Simulation summary

| compound | space group | case | functional | result |
|---|---|---|---|---|
| monoclinic hafnium dioxide | - | silicon–tantalum defect pair (Si_Hf–Ta_Hf), charge -1, atom: O with 1 Ta at 2.02 Å and 2 Hf at 2.10 to 2.12 Å, 2.0 Å from the defect | DFT-r2SCAN | QTAIM atomic charge of O in the ground state -1.25 e; O Bader charge variation ΔQ with respect to the perfect lattice 0.10 e |
| alpha-quartz silicon dioxide | P3₂21, #154 | hafnium–copper defect pair (Hf_Si–Cuᵢ), charge state +1 | DFT-r2SCAN | avg. Bader charge (2 O sites, 1.5 Å from defect center) -1.44 e; avg. Bader charge (2 O sites, 2.9 Å from defect center) -1.43 e; avg. Bader charge (2 Si sites, 2.9 Å from defect center) 3.25 e; avg. Bader charge (2 O sites, 3.3 Å from defect center) -1.61 e; Bader partial charge q on one oxygen atom lying 3.6 Å from the defect center -1.63 e; Bader partial charge q on one oxygen atom lying 3.7 Å from the defect center -1.63 e |
| hexagonal lanthanum(III) oxide | - | silicon–hydrogen defect pair (Si_La–Hᵢ), charge -2, atom: O with 1 Si at 1.72 Å and 3 La at 2.50 to 2.77 Å, 1.7 Å from the defect | DFT-r2SCAN | QTAIM atomic charge of O in the ground state -1.55 e; O Bader charge variation ΔQ with respect to the perfect lattice -0.19 e |
| bare monoclinic ZrO2(-111) | - | surface O atom (bonded to 3 Zr, and to Zr of the adsorbate; 0.3 Å below the adsorbate-free surface's top heavy atom) beside intact adsorbed ZrCp(NMe2)3, coverage 0.75 per nm² | r2SCAN on r2SCAN+rVV10 geometries | Q_Bader of O (ground state) -1.35 e; Bader charge of O with the core hole (hole charge included) -0.84 e |